Task: estimate the HSE06 on r2SCAN geometries result for an O atom (bonded to 1 In, 1 Ga and 1 Zn; 3.68 Å from the defect) at interstitial H (charge +1; as a hydroxyl; nearest metals Ga at 2.3 Å, Zn at 2.6 Å, In at 2.6 Å, Zn at 3.1 Å and Zn at 3.4 Å) in InGaZnO$_{4}$ (amorphous, low density, 5.24 g/cm³) (remark: such values missed their lab check; a learned potential made the glass).
Answer: oxygen-17 quadrupolar coupling C_Q 4.89 MHz